| formula | system | theory | remark | free energy of the second transition state (Ge–Ge bond breaking) with respect to the isolated reactants at 25 °C [kJ/mol] |
|---|---|---|---|---|
| the aqueous cleavage of the Ge-Ge bond of GeHF2-GeH3 (a cluster model of germanium) by HF | 3 further explicit waters, etchant at 1 mol/L, associative path | r²SCAN-D4/SMD//B3LYP-D4 | this method missed its lab check; the vibrations don't confirm a saddle | 151.2 |